Calculated properties

crystal & system & theory & integrated Hirshfeld spin density on the methyl group & Hirshfeld spin on the bound CO \\
\hline
gaseous Ru(EtCp)Me(CO)⁺ & doublet, cation of: carbonyl(ethylcyclopentadienyl)(methyl)ruthenium & ωB97X-D3(BJ) & 0.08 & 0.04 \\